Task: estimate the a collision-limit estimate on ωB97M-V//PBE0-D3(BJ) result for the gas-phase reaction Ti(NMe2)3(acac) → Ti(NMe2)3 + acac (acac: acetylacetonato) (remark: not checked against measurements; unsure, as CCSD(T) disagrees).
Answer: log10 of an upper bound on the high-pressure rate constant in s⁻¹ (200 °C) -24.8, log10 of an upper bound on the high-pressure rate constant in s⁻¹ (300 °C) -16.8 and log10 of an upper bound on the high-pressure rate constant in s⁻¹ (400 °C) -11.2

Q: What does a collision-limit estimate on r²SCAN-D4//PBE0-D3(BJ) give for the gas-phase reaction Y(SiH3)3 → Y(SiH3)2 + SiH3 (remark: not checked against measurements)?
A: The log10 of an upper bound on the high-pressure rate constant in s⁻¹ (200 °C) is -7.7, the log10 of an upper bound on the high-pressure rate constant in s⁻¹ (300 °C) is -3.4 and the log10 of an upper bound on the high-pressure rate constant in s⁻¹ (400 °C) is -0.4.

Q: What does a collision-limit estimate on ωB97M-V//PBE0-D3(BJ) give for the gas-phase reaction [AlFCl2]2 → 2 AlFCl2 (remark: not checked against measurements)?
A: The log10 of an upper bound on the high-pressure rate constant in s⁻¹ (200 °C) is -1.2, the log10 of an upper bound on the high-pressure rate constant in s⁻¹ (300 °C) is 2.5 and the log10 of an upper bound on the high-pressure rate constant in s⁻¹ (400 °C) is 5.0.

Task: estimate the a collision-limit estimate on ωB97M-V//PBE0-D3(BJ) result for the gas-phase reaction AsMe2(NHMe) → AsMe2 + NHMe (remark: not checked against measurements).
Answer: log10 of an upper bound on the high-pressure rate constant in s⁻¹ (200 °C) -9.6, log10 of an upper bound on the high-pressure rate constant in s⁻¹ (300 °C) -4.6 and log10 of an upper bound on the high-pressure rate constant in s⁻¹ (400 °C) -1.1

Task: estimate the a collision-limit estimate on ωB97M(2)//PBE0-D3(BJ) result for the gas-phase reaction CuCp(PH3) → CuCp + PH3 (remark: not checked against measurements).
Answer: log10 of an upper bound on the high-pressure rate constant in s⁻¹ (200 °C) -4.1, log10 of an upper bound on the high-pressure rate constant in s⁻¹ (300 °C) -0.2 and log10 of an upper bound on the high-pressure rate constant in s⁻¹ (400 °C) 2.5

Q: What does a collision-limit estimate on ωB97M(2)//PBE0-D3(BJ) give for the gas-phase reaction Hf(tBu)(OMe)3 → Hf(OMe)3 + tBu (remark: not checked against measurements)?
A: The log10 of an upper bound on the high-pressure rate constant in s⁻¹ (200 °C) is -9.0, the log10 of an upper bound on the high-pressure rate constant in s⁻¹ (300 °C) is -3.7 and the log10 of an upper bound on the high-pressure rate constant in s⁻¹ (400 °C) is 0.1.

Q: What does a collision-limit estimate on ωB97M-V//PBE0-D3(BJ) give for the gas-phase reaction VO(OEt)3 → VO(OEt)2 + OEt (remark: not checked against measurements; unsure, as CCSD(T) disagrees)?
A: The log10 of an upper bound on the high-pressure rate constant in s⁻¹ (200 °C) is -16.6, the log10 of an upper bound on the high-pressure rate constant in s⁻¹ (300 °C) is -10.2 and the log10 of an upper bound on the high-pressure rate constant in s⁻¹ (400 °C) is -5.7.

Q: What does a collision-limit estimate on ωB97M(2)//PBE0-D3(BJ) give for the gas-phase reaction GaMe3(thf) → GaMe3 + THF (thf: tetrahydrofuran) (remark: not checked against measurements)?
A: The log10 of an upper bound on the high-pressure rate constant in s⁻¹ (200 °C) is 11.4 and the log10 of an upper bound on the high-pressure rate constant in s⁻¹ (300 °C) is 12.6.

Q: What does a collision-limit estimate on ωB97M-V//PBE0-D3(BJ) give for the gas-phase reaction Ti(CH2SiMe3)Cl3 → TiCl3 + CH2SiMe3 (remark: not checked against measurements; unsure, as CCSD(T) disagrees)?
A: The log10 of an upper bound on the high-pressure rate constant in s⁻¹ (200 °C) is -4.3, the log10 of an upper bound on the high-pressure rate constant in s⁻¹ (300 °C) is -0.1 and the log10 of an upper bound on the high-pressure rate constant in s⁻¹ (400 °C) is 2.9.

Task: estimate the a collision-limit estimate on ωB97M-V//PBE0-D3(BJ) result for the gas-phase reaction GeEt4 → GeEt3 + Et (remark: not checked against measurements).
Answer: log10 of an upper bound on the high-pressure rate constant in s⁻¹ (200 °C) -14.5, log10 of an upper bound on the high-pressure rate constant in s⁻¹ (300 °C) -8.3 and log10 of an upper bound on the high-pressure rate constant in s⁻¹ (400 °C) -4.0

Task: estimate the a collision-limit estimate on ωB97M-V//PBE0-D3(BJ) result for the gas-phase reaction MoBr4 → MoBr3 + Br (remark: not checked against measurements).
Answer: log10 of an upper bound on the high-pressure rate constant in s⁻¹ (200 °C) -10.9, log10 of an upper bound on the high-pressure rate constant in s⁻¹ (300 °C) -6.0 and log10 of an upper bound on the high-pressure rate constant in s⁻¹ (400 °C) -2.5

Q: What does a collision-limit estimate on r²SCAN-D4//PBE0-D3(BJ) give for the gas-phase reaction TaMeCl4 → TaMeCl3 + Cl (remark: not checked against measurements)?
A: The log10 of an upper bound on the high-pressure rate constant in s⁻¹ (200 °C) is -24.7, the log10 of an upper bound on the high-pressure rate constant in s⁻¹ (300 °C) is -17.3 and the log10 of an upper bound on the high-pressure rate constant in s⁻¹ (400 °C) is -12.2.

Q: What does a collision-limit estimate on PBE0-D3(BJ) give for the gas-phase reaction LuMe3 → LuMe2 + Me (remark: not checked against measurements)?
A: The log10 of an upper bound on the high-pressure rate constant in s⁻¹ (200 °C) is -11.7, the log10 of an upper bound on the high-pressure rate constant in s⁻¹ (300 °C) is -6.6 and the log10 of an upper bound on the high-pressure rate constant in s⁻¹ (400 °C) is -3.0.

Q: What does a collision-limit estimate on PBE0-D3(BJ) give for the gas-phase reaction TaF4(NMe2) → TaF3(NMe2) + F (remark: not checked against measurements)?
A: The log10 of an upper bound on the high-pressure rate constant in s⁻¹ (200 °C) is -45.4, the log10 of an upper bound on the high-pressure rate constant in s⁻¹ (300 °C) is -34.5 and the log10 of an upper bound on the high-pressure rate constant in s⁻¹ (400 °C) is -26.7.

Q: What does a collision-limit estimate on r²SCAN-D4//PBE0-D3(BJ) give for the gas-phase reaction Mo(C2Me2)(CO)5 → Mo(C2Me2)(CO)4 + CO (C2Me2: 2-butyne) (remark: not checked against measurements)?
A: The log10 of an upper bound on the high-pressure rate constant in s⁻¹ (200 °C) is 6.0, the log10 of an upper bound on the high-pressure rate constant in s⁻¹ (300 °C) is 7.9 and the log10 of an upper bound on the high-pressure rate constant in s⁻¹ (400 °C) is 9.3.

Task: estimate the a collision-limit estimate on ωB97M(2)//PBE0-D3(BJ) result for the gas-phase reaction Rh(iPr-amd)(C2H4)2 → Rh(C2H4)2 + iPr-amd (iPr-amd: N,N'-diisopropylacetamidinato) (remark: not checked against measurements; far from the other functionals).
Answer: log10 of an upper bound on the high-pressure rate constant in s⁻¹ (200 °C) -17.3, log10 of an upper bound on the high-pressure rate constant in s⁻¹ (300 °C) -10.6 and log10 of an upper bound on the high-pressure rate constant in s⁻¹ (400 °C) -5.9

Task: estimate the a collision-limit estimate on CCSD(T)//PBE0-D3(BJ) result for the gas-phase reaction WF3(OH)3 → WF3(OH)2 + OH (remark: not checked against measurements).
Answer: log10 of an upper bound on the high-pressure rate constant in s⁻¹ (200 °C) -21.2, log10 of an upper bound on the high-pressure rate constant in s⁻¹ (300 °C) -14.3 and log10 of an upper bound on the high-pressure rate constant in s⁻¹ (400 °C) -9.4

Task: estimate the a collision-limit estimate on r²SCAN-D4//PBE0-D3(BJ) result for the gas-phase reaction Sr(thd)2 → Sr(thd) + thd (thd: 2,2,6,6-tetramethyl-3,5-heptanedionato) (remark: not checked against measurements).
Answer: log10 of an upper bound on the high-pressure rate constant in s⁻¹ (200 °C) -32.0, log10 of an upper bound on the high-pressure rate constant in s⁻¹ (300 °C) -22.6 and log10 of an upper bound on the high-pressure rate constant in s⁻¹ (400 °C) -16.0

Q: What does a collision-limit estimate on ωB97M-V//PBE0-D3(BJ) give for the gas-phase reaction BH2(NEt2) → BH2 + NEt2 (remark: not checked against measurements)?
A: The log10 of an upper bound on the high-pressure rate constant in s⁻¹ (200 °C) is -41.6, the log10 of an upper bound on the high-pressure rate constant in s⁻¹ (300 °C) is -31.0 and the log10 of an upper bound on the high-pressure rate constant in s⁻¹ (400 °C) is -23.5.

Task: estimate the a collision-limit estimate on ωB97M(2)//PBE0-D3(BJ) result for the gas-phase reaction GaCl3(PH3) → GaCl3 + PH3 (remark: not checked against measurements).
Answer: log10 of an upper bound on the high-pressure rate constant in s⁻¹ (200 °C) 9.8, log10 of an upper bound on the high-pressure rate constant in s⁻¹ (300 °C) 11.1 and log10 of an upper bound on the high-pressure rate constant in s⁻¹ (400 °C) 12.0

Q: What does a collision-limit estimate on ωB97M-V//PBE0-D3(BJ) give for the gas-phase reaction MoO2F2 → MoO2F + F (remark: not checked against measurements)?
A: The log10 of an upper bound on the high-pressure rate constant in s⁻¹ (200 °C) is -41.8, the log10 of an upper bound on the high-pressure rate constant in s⁻¹ (300 °C) is -31.4 and the log10 of an upper bound on the high-pressure rate constant in s⁻¹ (400 °C) is -24.1.

Q: What does a collision-limit estimate on ωB97M-V//PBE0-D3(BJ) give for the gas-phase reaction Zn(allyl)Cl → ZnCl + allyl (remark: not checked against measurements)?
A: The log10 of an upper bound on the high-pressure rate constant in s⁻¹ (200 °C) is -9.0, the log10 of an upper bound on the high-pressure rate constant in s⁻¹ (300 °C) is -4.4 and the log10 of an upper bound on the high-pressure rate constant in s⁻¹ (400 °C) is -1.1.

Q: What does a collision-limit estimate on r²SCAN-D4//PBE0-D3(BJ) give for the gas-phase reaction Fe(acac)3 → Fe(acac)2 + acac (acac: acetylacetonato) (remark: not checked against measurements; a ground state's spin is unsure)?
A: The log10 of an upper bound on the high-pressure rate constant in s⁻¹ (200 °C) is -5.5, the log10 of an upper bound on the high-pressure rate constant in s⁻¹ (300 °C) is -1.0 and the log10 of an upper bound on the high-pressure rate constant in s⁻¹ (400 °C) is 2.2.

Q: What does a collision-limit estimate on ωB97M(2)//PBE0-D3(BJ) give for the gas-phase reaction CF2 → CF + F (remark: not checked against measurements)?
A: The log10 of an upper bound on the high-pressure rate constant in s⁻¹ (200 °C) is -40.1, the log10 of an upper bound on the high-pressure rate constant in s⁻¹ (300 °C) is -30.1 and the log10 of an upper bound on the high-pressure rate constant in s⁻¹ (400 °C) is -23.1.